DFT results

Cu5Al9TiS20 [R-3m], wavelength: 555, thickness: 200; r²SCAN; least plasma energy over polarisations 1.92 eV; ratio of the second-greatest to the greatest of the three principal plasma energies 1; reflectance at 555 nm 13 %; plasmonic quality −ε1/ε2 at 555 nm 0.00; lightness L* 42; redness a* -3
Cu2CdSnSe2S2 [C2]; r²SCAN; volume 23 Å³/atom
Ta6InSb [Pm-3], (221) face; GGA-PBEsol; work function 4.0 eV
Ge2Se [Cmmm], temperature: 300; Boltzmann equation in r²SCAN; mean width of the phonons, as a share of their frequency, in r2SCAN at 300 K 0.8 %; share of the lattice thermal conductivity that is tunnelling between modes at 300 K by the Boltzmann equation in r2SCAN 1.32 %
RbBaSb [P63/mmc]; r²SCAN; electronic permittivity by r2SCAN 7.68
K3LiSi4 [Pnma]; HSE; calculated band gap 2.0 eV
HfW2O8 [C2/c], (001) face; r²SCAN; ionization energy 9.4 eV
La3InPo6 [Cmc21]; HSE; calculated least direct gap 1.30 eV